When the (001) surface of orthorhombic LaGaO3 in Pnma (5.5 Å film) is calculated with PBE+D3, the valence band maximum below the vacuum level is 5.36 eV.

When the point defect Ag_Mg (site 1 of 2) in monoclinic Mg4ZnO5 in No. 12 (1 in 12) is calculated with WC, the total spin moment per cell is 1 μ_B and the maximum atom-resolved spin moment is 0.387 μ_B.